| crystal | symmetry | system | functional | remark | result |
|---|---|---|---|---|---|
| trigonal Ga3InSe2S2 | P3m1 | -3% uniaxial strain parallel to [1-100] | MACE-MPA-0+D3(BJ) (machine-learned potential) | - | energy relative to the unstrained cell 5.574 meV/atom; uniaxial stress, positive in tension -2.440 GPa |
| tetragonal GeO (germanium(II) oxide) | P4/nmm | at 1.5 gigapascals | DFT-LDA | - | volume 13 Å³ per atom |
| Pd2Ag7Cu3Sn4 | Pm | -3.6% uniaxial strain along [001], other dimensions held | GGA-PBE | - | computed band gap 0.0 eV |
| trigonal Hf2NbC2N | P3m1 | - | r²SCAN | - | density of states within about 0.2 eV of the Fermi level 0.235 states/eV per atom |
| hexagonal ZnK6Te4 | P63mc | - | GGA-PBE | - | mean electron effective mass 0.27 electron masses |
| rhombohedral Mn2SSe | R-3m | NM calculation | GGA-PBE | - | density of states within about 0.4 eV of the Fermi level 1.272 states/eV per atom; energy relative to the ferromagnetic start 661.3 meV per Mn atom |
| LiPbTiH6 | P4/nmm | - | AM05 | - | net magnetic moment 0.1 μB per atom |
| orthorhombic FeSb2S4 | Pnma | at 6 gigapascals | GGA-PBEsol | doubtful: the gap is so narrow that the bands may be crossed or inverted | computed band gap 0.1 eV |
| fluorite-type nickel disilicide | - | - | SevenNet-l3i5 (machine-learned potential) | - | shear modulus (Hill average) 17.16 GPa; Young's modulus (Hill average) 49.65 GPa; elastic constant C11 169.9 GPa; elastic constant C12 147.7 GPa; elastic constant C44 22.97 GPa; Poisson's ratio (Hill average) 0.447 |
| tetragonal HfTiO4 (hafnium titanate) | P4/nbm | - | GGA-PBEsol | doubtful | hole mass (harmonic mean over directions) 2.561 m_e |
| tetragonal AuLiSb | P4/nmm | -2% equibiaxial strain in (100) | GGA-PBEsol | - | computed band gap 0.0 eV |
| Ga3PAsSb | P3m1 | - | GGA-PBEsol | - | formation energy -0.2 eV per atom |